Q: What does HSE06 give for rhombohedral BaPb₂Nb₂O₈ [R3m]?
A: The theoretical band-gap energy is 4.9 eV.

Task: estimate the optB88-vdW result for orthorhombic TaSe₅ [Cmcm] ((100) biaxial strain, ε = -1%).
Answer: theoretical band-gap energy 0.0 eV

Q: What does r²SCAN give for tetragonal MnFeIr₂Co₂In₂ [P4̄m2] (P4̄m2 ordering, 100% unlike pairs)?
A: The N(E) within ~0.4 eV of EF is 0.509 states/eV per atom, the spin polarisation near the Fermi level is -24.34 % and the highest spin magnetic moment among all atomic sites is 3.702 μ_B.

Q: What does HSE06+D3(BJ) give for C5H13N3O3 [P-1] (+2% biaxial strain in the (001) plane)?
A: The theoretical smallest valence-to-conduction band gap at the same k-point is 5.760 eV, the strain energy per atom is 0.783 meV per atom and the direction-averaged in-plane stress σip (positive for tension) is 0.627 GPa.

Task: estimate the r²SCAN result for tetragonal Ta₂FeZn [P4/mmm].
Answer: elastic constant C13 146.4 GPa, elastic constant C33 248.4 GPa, elastic constant C44 103.5 GPa, ν (Hill average) 0.315, polycrystalline P-wave velocity 4.761 km/s and polycrystalline shear wave velocity 2.474 km/s

Task: estimate the r²SCAN result for cubic Zr₃Rh [Pm3̄n].
Answer: softest optical mode frequency at q = 0 (negative if unstable) 78.07 cm⁻¹

Task: estimate the r²SCAN result for tetragonal Ca₃Mn₂O₇ [I4/mmm] (remark: not the ground state).
Answer: formation energy from the elements -2.7 eV per atom

Task: estimate the HISS result for orthorhombic FePd₃Au [Cmcm] (in the FePd₃Cu lattice) (remark: doubtful: it relaxed to a cell whose proportions differ from the given one's by over 8%).
Answer: N(E) within ~0.2 eV of EF 0.229 states/eV per atom, spin polarisation near the Fermi level -5.53 % and highest spin magnetic moment among all atomic sites 3.658 μ_B

Task: estimate the PET-MAD-S 1.6 (machine-learned potential) result for RbCaSbBr6 [P312] (remark: without LO-TO splitting).
Answer: top zone-centre optical mode 216 cm⁻¹

Task: estimate the r²SCAN result for trigonal Ga₂AlN₂P [P3m1].
Answer: formation energy from the elements -0.6 eV per atom

Task: estimate the r²SCAN result for tetragonal ordered HgSe₀.₅Te₀.₅ [P4̄m2] (P4̄m2 ordering, 67% unlike pairs).
Answer: atomic volume 33 A^3/atom

Q: What does BLYP give for tetragonal ordered Sn₀.₂₅Ge₀.₇₅S₀.₂₅Se₀.₇₅ [I4mm]?
A: The formation energy from the elements is -0.2 eV per atom.

Q: What does HISS give for tetragonal PdAg₄Zn₄ [I4/mmm]?
A: The N(E) within ~0.2 eV of EF is 0.256 states/eV per atom.

Task: estimate the TM result for hcp Al [P63/mmc] (at 5 GPa).
Answer: theoretical band-gap energy 0.0 eV
In experiments on Al (phase not stated) at ambient pressure, the band gap is 0 eV (a metal, no gap).

Task: estimate the r²SCAN result for Y3FeSn [Pm-3m].
Answer: atomic volume 26 A^3/atom

Task: estimate the PBEsol result for cubic CsKWBr₆ [F4̄3m].
Answer: softest optical mode frequency at q = 0 (negative if unstable) 27.10 cm⁻¹